Y2BiO2 (I4/mmm) by HSE03 => DOS near E_F (about ±0.4 eV) 0.112 states/eV per atom
Zr2TiMnS6 (R3), iron-on-manganese substitution (Fe(Mn)), sublattice concentration 1/4 by HSE06 (remark: doubtful) => M_tot per cell 17.21 μ_B, highest spin moment of any atom 4.298 μ_B
CaIrCoSi2 (I-4m2), neutral oxygen interstitial defect (O(i)), 25-atom host supercell, chemical potentials taken from the elemental phases by TM (remark: doubtful: it includes the strain energy of another functional's geometry) => formation enthalpy -1.80 eV
Zr6NiSi5 (C2/m), small pair separation by SOGGA => DOS near E_F (about ±0.4 eV) 0.601 states/eV per atom
KInSbH (R3m), neutral potassium vacancy (V(K)), 52-atom supercell by r²SCAN => avg. 1NN radial relaxation around the defect (+ outward, − inward) 0.129 angstrom, displacement d_max of the most displaced host atom 0.135 angstrom
chalcopyrite zinc tin phosphide (I4̄2d, #122), Er on the Sn site, on 1 of 8 sublattice sites by PBEsol => ΔE_sub -0.21 eV
Ga3BNAs3 (P1), neutral hydrogen interstitial defect (H(i)), 32-atom host supercell, chemical potentials taken from the elemental phases by r²SCAN => formation enthalpy -0.07 eV
TaPt (Pmma), (110) surface, 9.5 Å film by HSE06 => work function Φ 4.43 eV